At the r²SCAN level, TiRuSb [Pnma] shows a N(E$_{F}$) of 0.66 per eV per atom.
According to r²SCAN+rVV10, (O2)Bi2F7 [C2/m] has a N(E$_{F}$) of 0.47 per eV per atom.